BaAg2SiSe4(100) surface in I-42m, top layer 2 Se, then BaAg2Si by r²SCAN+rVV10 → outer atoms move out from slab middle (Se) 0.12 Å
Y3C in Immm by r²SCAN+rVV10 → magnetic moment 0.00 μB per atom
lisiguangite (BiCuPtS3), electron trapped by its own lattice distortion by r²SCAN (remark: no self-trapped carrier was found) → trapping energy 0.00 eV
PbNb3S6(10-10) surface in P63/mcm, top layer NbS2, then PbNbS2 by r²SCAN → surface energy 1.15 J/m²
MgCdS2(112) surface in P-4m2, top layer MgCdS2, then MgCdS2, from the bulk band edges by HSE → electron affinity 3.77 eV
Mg2TeSe in Cm, interstitial H by r²SCAN+rVV10 with HSE06 band edges → transition level above valence band (+1/-1) 1.27 eV, transition level below conduction band (+1/-1) 1.74 eV
Na2HfBr6 in P-31m by HSE → computed layer band gap 4.74 eV
Be2SnSiAs4 in I-4, Sb atom occupying a Sn lattice site, under the most favorable growth conditions for the defect by r²SCAN with HSE06 band edges → formation energy with Fermi level at valence band top (charge +1) 0.06 eV, formation energy with Fermi level at valence band top (charge 0) 1.12 eV